DFT results

* ordered Cd0.25Mg0.75S0.25Te0.75 (Pmm2, no. 25): MACE-MPA-0 (machine-learned potential) polycrystalline shear modulus in the Voigt-Reuss-Hill approximation 14.34 GPa, Young's modulus (Voigt–Reuss–Hill average) 38.28 GPa, Hill-averaged Poisson ratio 0.335, longitudinal wave velocity of the polycrystalline aggregate 3.854 km s⁻¹, transverse elastic wave velocity in the polycrystal 1.920 km s⁻¹, Debye temperature from elastic constants 202.0 K
* Fe2Pt3Ni3 (P4mm, no. 99): MACE-MPA-0 (machine-learned potential) polycrystalline shear modulus in the Voigt-Reuss-Hill approximation 97.05 GPa, Young's modulus (Voigt–Reuss–Hill average) 254.4 GPa, single-crystal elastic constant C11 318.5 GPa, single-crystal elastic constant C12 171.4 GPa, single-crystal elastic constant C13 182.8 GPa, single-crystal elastic constant C33 307.2 GPa
* ordered In0.4Ga0.6Sb (Imm2, no. 44): PBEsol polycrystalline shear modulus in the Voigt-Reuss-Hill approximation 25.68 GPa, Young's modulus (Voigt–Reuss–Hill average) 65.25 GPa, Hill-averaged Poisson ratio 0.270, calculated Vickers hardness (empirical relation) 3.878 GPa, longitudinal wave velocity of the polycrystalline aggregate 3.807 km s⁻¹, transverse elastic wave velocity in the polycrystal 2.135 km s⁻¹
* ordered Sc0.25Al0.75N (Pm-3m, no. 221): RPBE polycrystalline shear modulus in the Voigt-Reuss-Hill approximation 174.7 GPa, Young's modulus (Voigt–Reuss–Hill average) 413.7 GPa, mixing energy relative to ScN and AlN in the Fm-3m structure 166.5 meV/atom, Hill-averaged Poisson ratio 0.184, longitudinal wave velocity of the polycrystalline aggregate 10.68 km s⁻¹, transverse elastic wave velocity in the polycrystal 6.647 km s⁻¹
* SnGeSi4 (Imm2): PBEsol polycrystalline shear modulus in the Voigt-Reuss-Hill approximation 49.94 GPa, Young's modulus (Voigt–Reuss–Hill average) 123.3 GPa, Hill-averaged Poisson ratio 0.235, calculated Vickers hardness (empirical relation) 7.541 GPa, longitudinal wave velocity of the polycrystalline aggregate 6.221 km s⁻¹
* Ga5P2N2As (Cm, no. 8): PET-MAD-S 1.6 (machine-learned potential) polycrystalline shear modulus in the Voigt-Reuss-Hill approximation 63.33 GPa, Young's modulus (Voigt–Reuss–Hill average) 157.6 GPa, largest normal-mode wavenumber at the simulation cell's Brillouin-zone center 589.2 1/cm, mixing energy relative to Ga5P4As and Ga5N4As in the Cm structure 103.7 meV/atom, Hill-averaged Poisson ratio 0.245, calculated Vickers hardness (empirical relation) 9.563 GPa
* ordered In0.5Ga0.5Se (P6_3mc, no. 186): PET-MAD-S 1.6+D3(BJ) (machine-learned potential) polycrystalline shear modulus in the Voigt-Reuss-Hill approximation 17.03 GPa, Young's modulus (Voigt–Reuss–Hill average) 43.02 GPa, single-crystal elastic constant C11 80.58 GPa, single-crystal elastic constant C12 23.75 GPa, single-crystal elastic constant C13 11.05 GPa, single-crystal elastic constant C33 39.88 GPa
* ordered Zn0.75Cd0.25Te (P-43m, no. 215): PET-OMat-S (machine-learned potential) polycrystalline shear modulus in the Voigt-Reuss-Hill approximation 18.26 GPa, Young's modulus (Voigt–Reuss–Hill average) 47.70 GPa, mixing energy relative to CdTe and ZnTe in the F-43m structure 8.608 meV/atom, Hill-averaged Poisson ratio 0.306, longitudinal wave velocity of the polycrystalline aggregate 3.463 km s⁻¹, transverse elastic wave velocity in the polycrystal 1.830 km s⁻¹
* Cd4Hg2Se5S (P3m1, no. 156): Stillinger-Weber (force field) polycrystalline shear modulus in the Voigt-Reuss-Hill approximation 27.64 GPa, Young's modulus (Voigt–Reuss–Hill average) 70.86 GPa, single-crystal elastic constant C11 94.21 GPa, single-crystal elastic constant C12 35.41 GPa, single-crystal elastic constant C13 32.66 GPa, single-crystal elastic constant C33 97.41 GPa
* Hg3Zn3Se5Te (P3m1, no. 156): SevenNet-l3i5 (machine-learned potential) polycrystalline shear modulus in the Voigt-Reuss-Hill approximation 12.57 GPa, Young's modulus (Voigt–Reuss–Hill average) 34.44 GPa, single-crystal elastic constant C11 59.35 GPa, single-crystal elastic constant C12 35.10 GPa, single-crystal elastic constant C13 31.83 GPa, single-crystal elastic constant C33 85.61 GPa
* B4P3N (P-43m, no. 215): MACE-MPA-0+D3(BJ) (machine-learned potential) polycrystalline shear modulus in the Voigt-Reuss-Hill approximation 79.61 GPa, Young's modulus (Voigt–Reuss–Hill average) 202.8 GPa, largest normal-mode wavenumber at the simulation cell's Brillouin-zone center 510.6 1/cm, mixing energy relative to BN and BP in the F-43m structure 385.7 meV/atom
* In5GaP5Sb (P3m1): PBE polycrystalline shear modulus in the Voigt-Reuss-Hill approximation 29.21 GPa, Young's modulus (Voigt–Reuss–Hill average) 74.49 GPa, single-crystal elastic constant C11 98.84 GPa, single-crystal elastic constant C12 34.39 GPa, single-crystal elastic constant C13 29.69 GPa